t-HfO2, (100) surface, slab thickness = 19.7 Å by r2SCAN+D3(BJ)-ATM -> EA 1.58 eV [expt.: HfO2 (phase not stated): electron affinity 2.5 eV]